Formula & Method & Remark & ΔE (surface-bond-breaking vs lowest-energy intact configuration) [eV] \\
\hline
a 2-atom Rh cluster on α-cristobalite SiO2(101) with 2.4 OSiMe3 and 2.4 OH per nm² & r2SCAN+rVV10 & this method missed its lab check; reactions weren't searched for, so a lower one may exist & -1.90 \\